Simulation summary

compound & space group & system & functional & mean lithium binding energy at interstitial sites [eV] & average lithium insertion voltage [V] & volume increase of the Li-filled structure relative to the unfilled host [%] & energy of the Li-filled structure relative to competing phases [meV per atom] \\
\hline
NiO$_{8}$P$_{2}$Ti & P2$_{1}$/m & element: Li & r²SCAN+U & 2.54 & 2.54 & 1.1 & 52 \\
VSi2O6 & P-1 & element: Li & r²SCAN+U & 2.82 & 2.82 & 0.9 & 22 \\